Calculated properties

| compound | space group | system | theory | result |
|---|---|---|---|---|
| Ba<sub>3</sub>Sc<sub>4</sub>O<sub>9</sub> | R-3m, No. 166 | iodine interstitial defect (I<sub>i</sub>) | the study of a defect (r2SCAN, against HSE06's band edges) | energy of formation of the defect with the Fermi energy at the gap centre, in the growth limit that favours it 7.40 eV |
| Sr2Pt2Al | C2/c | - | DFT (r2SCAN) | formation energy -0.98 eV per atom |